[r2SCAN+rVV10] amorphous Al2O3 with a surface OH concentration of 7.2 per nm², reaction O-H* + SiH3(NiPr2) → O-SiH3* + HNiPr2 (first ligand exchange), lateral cell area of 1.11 nm² (remark: not checked against measurements; one patch of a glass that a learned potential made): adsorption energy before reaction (negative if bound) = -0.92 eV, reaction energy (from the separated reactants to the separated products) = -0.75 eV, reaction energy (from the separated reactants to the separated products, at the best site found) = -1.03 eV, reaction energy (from the separated reactants to the adsorbed products, before desorption) = -1.14 eV, desorption energy of the gaseous product = 0.39 eV
[ωB97M-V//r2SCAN+rVV10] GaN(000-1) surface with hydrogen adatoms, reaction SiH2(g) + H* → SiH3* (insertion in a surface bond) at a surface N atom, three-quarters of the surface atoms H-terminated, A = 1.05 nm² per cell (remark: not checked against measurements; a structure isn't fully relaxed): adsorption energy before reaction (negative if bound) = -2.72 eV, reaction energy (from the separated reactants to the product) = -3.04 eV
[r2SCAN+rVV10] (110) surface of germanium with every outermost atom terminated by a single hydrogen atom, etch step (*Ge)(*GeH)2Ge• + COF2(g) → (*Ge)(*GeH)2GeF + COF(g) (the dangling bond taking F from COF2), 1.36 nm² slab model (remark: not checked against measurements): adsorption energy before reaction (negative if bound) = -0.18 eV, reaction energy (from the separated reactants to the separated products) = 0.41 eV, reaction energy (from the separated reactants to the adsorbed products, before desorption) = 0.19 eV, desorption energy of the gaseous product = 0.22 eV
[r2SCAN+rVV10] (10-10) α-quartz SiO2 bearing 7.6 vicinal OH groups per nm², etch step (*O)SiF3 + HF(g) → *OH + SiF4(g) (HF breaking the last Si-O back bond, with a neighbouring group of the surface as the proton's relay; once the site has reacted with 2 HF), 1.31 nm² slab model (remark: not checked against measurements): adsorption energy before reaction (negative if bound) = -0.66 eV, reaction energy (from the separated reactants to the separated products, at the best site found) = -0.24 eV
[HSE06-D3(BJ)//r2SCAN+rVV10] H-covered Si(111), reaction GeH3(g) + H* → GeH4(g) (abstraction by a radical) at a surface Si atom, 1.15 nm² cell (remark: not checked against measurements): adsorption energy before reaction (negative if bound) = -0.32 eV, reaction energy (from the separated reactants to the separated products) = -0.29 eV, reaction energy (from the separated reactants to the adsorbed products, before desorption) = -0.54 eV, desorption energy of the gaseous product = 0.25 eV
[r2SCAN+rVV10] bare Pt(111), reaction O2 → O* + O* (dissociative adsorption), 1.07 nm² cell (remark: not checked against measurements; its electronic state is in doubt): adsorption energy before reaction (negative if bound) = -0.77 eV, reaction energy (from the separated reactants to the product) = -0.85 eV, reaction energy (from the separated reactants to the product, at the best site found) = -2.54 eV
[HSE06-D3(BJ)//r2SCAN+rVV10] NH2/NH-terminated β-Si3N4(0001) (6.0 and 6.0 nm⁻², respectively), reaction N-Ti(NH2)2(NMe2)* + NH3 → N-Ti(NH2)3* + HNMe2 (co-reactant's ligand exchange; following N-H* + Ti(NMe2)4 → N-Ti(NMe2)3* + HNMe2 and then N-Ti(NMe2)3* + NH3 → N-Ti(NH2)(NMe2)2* + HNMe2 and then N-Ti(NH2)(NMe2)2* + NH3 → N-Ti(NH2)2(NMe2)* + HNMe2; the grafted Ti is bonded to one NH of the surface), lateral cell size 1.50 nm² (remark: not checked against measurements): adsorption energy before reaction (negative if bound) = -0.45 eV, reaction energy (from the separated reactants to the separated products) = 0.29 eV, reaction energy (from the separated reactants to the adsorbed products, before desorption) = 0.21 eV, desorption energy of the gaseous product = 0.08 eV
[rev-vdW-DF2//r2SCAN+rVV10] clean anatase TiO2(001), etch step *TiBr3 + HBr(g) → *TiBr3-Br + H (on 1 O), where Br is shared with Ti (HBr splitting its H-Br bond; once the site has reacted with 3 HBr), A = 1.28 nm² per surface cell (remark: not checked against measurements; the surface is metastable, as it has a lower form): adsorption energy before reaction (negative if bound) = -0.52 eV
[ωB97M-V//r2SCAN+rVV10] hydroxylated monoclinic HfO2(001) surface with a bridging OH density of 7.6 nm⁻², reaction O-H* + MgCp2 → O-Mg(C5H5)* + CpH (first ligand exchange), lateral cell area of 1.06 nm² (remark: not checked against measurements): adsorption energy before reaction (negative if bound) = -1.26 eV, reaction energy (from the separated reactants to the separated products) = -1.12 eV, reaction energy (from the separated reactants to the separated products, at the best site found) = -1.95 eV, reaction energy (from the separated reactants to the adsorbed products, before desorption) = -1.69 eV, desorption energy of the gaseous product = 0.57 eV
[HSE06-D3(BJ)//r2SCAN+rVV10] β-ZrF4(100) with one ZrF4 adunit, ligand transfer F* + BCl3 → Cl* + BFCl2, which hands Cl to the added Zr atom (originally bonded to 6 F), A = 1.54 nm² per surface cell (remark: not checked against measurements): adsorption energy before reaction (negative if bound) = -0.64 eV, reaction energy (from the separated reactants to the separated products) = -0.34 eV, reaction energy (from the separated reactants to the adsorbed products, before desorption) = -0.62 eV, desorption energy of the gaseous product = 0.29 eV
[rev-vdW-DF2//r2SCAN+rVV10] hydroxylated monoclinic ZrO2(-111) surface with a bridging OH density of 4.5 nm⁻², reaction O-Zr(C5H5)(NMe2)2* + O3 → O-Zr(C5H5)(NMe2)(NMeCH2-OOOH)* (oxidant's insertion; following O-H* + ZrCp(NMe2)3 → O-Zr(C5H5)(NMe2)2* + HNMe2; the grafted Zr is bonded to two O of the surface), lateral cell area of 1.33 nm² (remark: not checked against measurements; an electron probably moves on adsorption; the surface has already gained unpaired spins): adsorption energy before reaction (negative if bound) = -1.03 eV
[HSE06-D3(BJ)//r2SCAN+rVV10] fluorinated wurtzite ZnO(10-10) with 11.9 F/nm², ligand transfer F* + SiF2Cl2 → Cl* + SiF3Cl, which hands Cl to a top Zn atom (originally bonded to 4 F and 1 O), A = 1.34 nm² per surface cell (remark: not checked against measurements; the surface is metastable, as it has a lower form): adsorption energy before reaction (negative if bound) = -0.47 eV, reaction energy (from the separated reactants to the separated products) = -1.12 eV, reaction energy (from the separated reactants to the adsorbed products, before desorption) = -1.54 eV, desorption energy of the gaseous product = 0.41 eV
[RPBE//r2SCAN+rVV10] pristine Pd(111) surface, reaction WCl5 → WCl4* + Cl* (dissociative adsorption), lateral cell area of 1.05 nm² (remark: not checked against measurements; its electronic state is in doubt): adsorption energy before reaction (negative if bound) = -0.70 eV, reaction energy (from the separated reactants to the product) = -0.58 eV, reaction energy (from the separated reactants to the product, at the best site found) = -1.02 eV